First-principles data

Q: What does Boltzmann equation in r²SCAN give for orthorhombic Cd$_{2}$TeS (Pmc2$_{1}$) (temperature: 300)?
A: The mean lattice thermal conductivity at 300 K by the Boltzmann equation in r2SCAN is 3.25 W/(m K), the lattice thermal conductivity in its worst direction at 300 K by the Boltzmann equation in r2SCAN is 2.91 W/(m K), the ratio of the best direction's lattice thermal conductivity to the worst's at 300 K by the Boltzmann equation in r2SCAN is 1.23, the mean width of the phonons, as a share of their frequency, at 300 K by the Boltzmann equation in r2SCAN is 2.01 % and the share of the lattice thermal conductivity that is tunnelling between modes at 300 K by the Boltzmann equation in r2SCAN is 3.10 %.

Q: What does Boltzmann equation in r²SCAN give for monoclinic Al$_{3}$RuO$_{6}$ (C2) (temperature: 300)?
A: The mean lattice thermal conductivity at 300 K by the Boltzmann equation in r2SCAN is 18.36 W/(m K), the lattice thermal conductivity in its worst direction at 300 K by the Boltzmann equation in r2SCAN is 16.31 W/(m K), the ratio of the best direction's lattice thermal conductivity to the worst's at 300 K by the Boltzmann equation in r2SCAN is 1.24, the mean width of the phonons, as a share of their frequency, at 300 K by the Boltzmann equation in r2SCAN is 0.80 % and the share of the lattice thermal conductivity that is tunnelling between modes at 300 K by the Boltzmann equation in r2SCAN is 3.00 %.

Task: estimate the Boltzmann equation in r²SCAN result for tetragonal KCu$_{15}$Zn$_{8}$Sn$_{8}$S$_{32}$ (P$\bar{4}$) (temperature: 300).
Answer: mean lattice thermal conductivity at 300 K by the Boltzmann equation in r2SCAN 1.82 W/(m K), mean width of the phonons, as a share of their frequency, at 300 K by the Boltzmann equation in r2SCAN 2.95 % and share of the lattice thermal conductivity that is tunnelling between modes at 300 K by the Boltzmann equation in r2SCAN 26.31 %

Task: estimate the Boltzmann equation in r²SCAN result for tetragonal KHf$_{2}$N$_{3}$ (I4/mmm) (temperature: 300).
Answer: mean lattice thermal conductivity at 300 K by the Boltzmann equation in r2SCAN 28.24 W/(m K), lattice thermal conductivity in its worst direction at 300 K by the Boltzmann equation in r2SCAN 27.43 W/(m K), ratio of the best direction's lattice thermal conductivity to the worst's at 300 K by the Boltzmann equation in r2SCAN 1.09, mean width of the phonons, as a share of their frequency, at 300 K by the Boltzmann equation in r2SCAN 1.10 % and share of the lattice thermal conductivity that is tunnelling between modes at 300 K by the Boltzmann equation in r2SCAN 1.00 %